DFT results

compound  symmetry  functional  result
IrMgBa$_3$O$_6$  R$\bar{3}$c  r2SCAN  hole mass (in the ab plane) 5.4 m_e; hole mass (along c) 1.4 m_e
V$_2$SnCl$_6$  C2/m  r2SCAN+U+rVV10  hole mass (along b) 3.3 m_e; hole mass (at 6° from [101]) 8.0 m_e; hole mass (at 19° from [10−1]) 12 m_e
NiS$_2$O$_8$  R3  r2SCAN+U  hole mass (in the ab plane) 10 m_e; hole mass (along c) 9.0 m_e
ScAgSrSe$_3$  C2/m  r2SCAN  hole mass (along b) 0.22 m_e; hole mass (at 5° from c) 0.80 m_e; hole mass (at 5° from the normal to the bc plane) 4.3 m_e